Simulation summary

| formula | space group | case | method | remark | formation enthalpy [eV] |
|---|---|---|---|---|---|
| La3Pt8Zn | Cm, No. 8 | neutral Pt antisite on the La site (next to 1 La, 12 Pt and 3 Zn), 36-atom cell, from the pure elements | r²SCAN | - | 2.81 |
| Pt2GeSi2 | P-1, No. 2 | neutral Pt vacancy (9-fold site), 30-atom cell, from the pure elements | r2SCAN+D3(BJ) | doubtful: it includes the strain energy of another functional's geometry | 2.88 |
| Ti3Ta2Ge3 | P63/mcm, No. 193 | neutral Ti antisite on the Ge site, 32-atom cell, from the pure elements | r²SCAN | - | 2.27 |
| Y2Ni4AuAs3 | P-4m2, No. 115 | neutral Ni vacancy (site 2 of 3), 30-atom cell, from the pure elements | GGA-PBEsol | - | 0.83 |
| Zr2TiGe2 | P4/mbm, No. 127 | neutral Zr vacancy, 30-atom cell, from the pure elements | r2SCAN+D3(BJ) | - | 3.88 |
| K3NaS2O8 | P-3m1 | neutral H interstitial, 28-atom cell, from the pure elements | SCAN | doubtful: it includes the strain energy of another functional's geometry | 2.59 |
| AuInSn | P63mc, No. 186 | neutral Sn vacancy, 24-atom cell, from the pure elements | r2SCAN+SOC | doubtful: it includes the strain energy of another functional's geometry | 0.78 |
| MgCd3SeTe3 | P3m1 | neutral Cd vacancy (next to 1 Se and 3 Te), 32-atom cell, from the pure elements | r2SCAN+SOC | doubtful: it includes the strain energy of another functional's geometry | 2.82 |